Calculated properties

Sr4Ta2O9 (strontium tantalum oxide) (P63/m, #176), H_{i}, in the growth environment that most promotes this defect / r2SCAN with HSE06 band edges / formation energy with Fermi level in mid gap: 0.69 eV
ZnCu2SiSe2S2 (C2, #5), N_{S}, in the growth environment that most promotes this defect / r2SCAN with HSE06 band edges (remark: further charges may be stable) / formation energy with Fermi level in mid gap: 2.22 eV
CuGa2AsSe2 (I-4m2), Dy on Cu's site, in the growth that favours it most / r2SCAN with HSE06 band edges (remark: further charges may be stable) / formation energy with Fermi level in mid gap: 2.21 eV
ZnLaPO (P4/nmm, #129), Al_{Zn}, in the growth environment that most promotes this defect / r2SCAN with HSE06 band edges (remark: further charges may be stable) / formation energy with Fermi level in mid gap: 0.76 eV
Mg4Sb2O9 (P-3c1, #165), H_{i}, in the growth environment that most promotes this defect / r2SCAN with HSE06 band edges (remark: further charges may be stable) / formation energy with Fermi level in mid gap: 0.38 eV
MgZn3O4 (magnesium zinc oxide) (Pmn21, #31), Mg_{Zn}, 4b site (0.25, 0.33, 0.5), under growth conditions most favorable to the defect / r2SCAN with HSE06 band edges / formation energy with Fermi level in mid gap: 0.12 eV
Hf3O3N2 (Cmcm, #63), Hf_{i}, in the growth environment that most promotes this defect / r2SCAN with HSE06 band edges (remark: further charges may be stable) / formation energy with Fermi level in mid gap: 1.76 eV
Cd2K3SbO6 (C2/m, #12), In_{Cd}, in the growth environment that most promotes this defect / r2SCAN with HSE06 band edges (remark: further charges may be stable) / formation energy with Fermi level in mid gap: -0.77 eV